Simulation summary

Formula	Space group	Case	Functional	Result
Ga2Zn6Ag3BO12	I222	+2.25% biaxial strain in the (010) plane	CHGNet 0.3.0 (machine-learned potential)	E(ε) − E(0) 3.581 meV per atom; average in-plane normal stress (+ tensile, − compressive) 2.141 GPa
MoIrO5	Amm2	-	MS-B86bl	density of electronic states g(E) within roughly 0.2 eV on either side of the Fermi level 0.249 states/eV per atom